Ti2WHfSi4 in #6 was studied in PET-MAD-S 1.6 (machine-learned potential) (remark: without LO-TO splitting), where its ω_max(Γ) equals 467 1/cm.